1. diamond-cubic Ge in Fd-3m, C on Ge's site next to a vacancy of Ge, at the measured lattice, charge -3, spin 1/2, about Cs symmetry, nucleus: Ge with 1 C at 1.99 Å and 3 Ge at 2.49 to 2.51 Å, 1.99 Å from the atom with the most spin, mean of 3 alike: DD-PBE0 on HSE06 geometries (remark: the isotropic part lacks core polarization) isotropic component of the germanium-73 hyperfine tensor 7.28 MHz, ⁷³Ge axial hyperfine parameter b (defined by A∥ = a + 2b) -0.22 MHz